Calculated properties

C22H32N8O10PtS4 [P-1] by r²SCAN+rVV10 => formation energy -0.34 eV/atom
PuBrF6 [C2/m] by r²SCAN+rVV10 => formation energy -2.63 eV/atom